DFT results

α-quartz SiO2(0001) with 9.7 geminal silanols per nm², etch step (*O)SiF3 + HF(g) + H2O(g) → *OH + H2O(g) + SiF4(g) (HF breaking the last Si-O back bond, with H2O as the proton's relay; once the site has reacted with 1 HF), 1.44 nm² cell by rev-vdW-DF2//r2SCAN+rVV10 (remark: r2SCAN+rVV10 missed its lab check on barriers; a higher saddle may lie on the way) => activation barrier (from an intermediate) 1.22 eV, transition-state energy (relative to the separated reactants) -0.18 eV, reverse barrier (from an intermediate) 1.06 eV, overall barrier (largest rise from any state to a later one, desorption included) 1.22 eV
Si(110) surface with all other surface sites capped by H, reaction Si2H5* → SiH* + SiH4(g) (elimination from an adsorbed fragment; the group's SiH3 leaves with one of its own H atoms) at two bonded surface atoms (Si-Si2H5 and Si-H), slab model with a 1.25 nm² lateral cell by HSE06-D3(BJ)//r2SCAN+rVV10 (remark: not checked against measurements; no saddle was found) => activation barrier 2.21 eV
amorphous Si₃N₄ with 4.3 NH₂ and 4.3 NH per 100 Å² of surface, reaction C5HF6O2* + H2 → Hhfac + H* at a full inhibitor layer of hexafluoroacetylacetone (enol) (bound by Hhfac + NH2* → C5HO2F6* + NH3; 1.7 per nm²), 1.16 nm² of surface per supercell by rev-vdW-DF2//r2SCAN+rVV10 (remark: r2SCAN+rVV10 missed its lab check on layers' densities and losses; its edge-sharing tetrahedra may be unusually reactive; one patch of a glass that a learned potential made; the slab has a lower form) => activation barrier (from the adsorbed state) 1.93 eV, transition-state energy (relative to the separated reactants) 1.87 eV, reaction energy (from the separated reactants to the adsorbed products) 0.47 eV, reaction energy (from the separated reactants to the separated products) 1.06 eV, desorption energy of the gaseous product 0.59 eV
clean Si(001)-2×1, reaction SiH4(g) → SiH3* + H* (dissociative adsorption) at the two atoms of one dimer (bare Ge and bare Ge), 2.36 nm² cell by r2SCAN+rVV10 (remark: this method missed its lab check on barriers) => activation barrier (from the adsorbed state) 0.55 eV, transition-state energy (relative to the separated reactants) 0.14 eV, reverse barrier 1.78 eV, overall barrier (largest rise from any state to a later one) 0.55 eV